First-principles data

| crystal | system | functional | remark | out-of-plane IR intensity per cell [km/mol] |
|---|---|---|---|---|
| amorphous SiO2 surface with 4.1 OH groups per nm² | band of the N-C stretch of CH2 bonded to C and N (mixed with the N-C stretch of CH3 bonded to N; skeletal bend at Hf bonded to three N and O; one mode per cell) at the reacting site before the step O-H* + O-Hf(NEtMe)3* → (O)2Hf(NEtMe)2* + HNEtMe (earlier: Hf(NEtMe)4 binds at O-H and loses NEtMe as HNEtMe), cell area 1.5 nm² | rev-vdW-DF2 | not checked against measurements; one small patch, and a learned potential made the glass | 9.8 |
| clean Si(001)-2×1 | band of the wag of AsH2 bonded to Si (one mode per cell) at the reacting site after the step AsH3(g) → AsH2* + H* (at the two atoms of one dimer (bare Si and bare Si)), 2.4 nm² cell | r2SCAN+rVV10 | not checked against measurements; this method's intensities are noisy on Si and Ge, and weak ones by twofold or more; the product may have lower forms | 4.3 |
| β-phase Si3N4 (0001) surface with areal densities of 6.0 NH2/nm² and 6.0 NH/nm² | band of the antisymmetric Si-N stretch of NH bonded to two Si (mixed with the bend of NH bonded to two Si; one mode per cell) at the reacting site after the step N-H* + MoCl5 → N-MoCl4* + HCl, cell area 1.5 nm² | rev-vdW-DF2 | not checked against measurements; the product may have lower forms; less sure, as it couples to atoms that were held | 0.3 |
| H-covered Ge(001)-2×1, with its top layer of Si | band of the wag of SiH2 bonded to two Ge (2 modes per cell) at the reacting site before the step H* + H* → H2(g) (with both atoms from the first of two neighbouring top atoms that aren't dimerised (SiH-H and SiH-H); each site atom also has an outer H), cell area 2.6 nm² | rev-vdW-DF2 | not checked against measurements | 0.0 |
| hydroxylated α-Al2O3(0001), with 15.3 bridging OH per nm² | band of the Al-O stretch of OH bonded to two Al and Hf (mixed with the skeletal bend at Al bonded to six O; the higher in wavenumber of 2 such; one mode per cell) at the reacting site after the step O-H* + O-HfCl3* → (O)2HfCl2* + HCl (earlier: HfCl4 binds at O-H and loses Cl as HCl), 1.4 nm² cell | r2SCAN+rVV10 | not checked against measurements; the product may have lower forms; less sure, as it couples to atoms that were held | 16 |
| hydroxyl-terminated monoclinic HfO2(-111) with 2.3 terminal and 2.3 bridged OH per nm² | band of the bend of OH bonded to two Hf and Mo (the lower in wavenumber of 2 such; one mode per cell) at the reacting site after the step Mo(CO)6 → Mo(CO)5* + CO, cell area 1.3 nm² | r2SCAN+rVV10 | not checked against measurements; the product may have lower forms | 2.2 |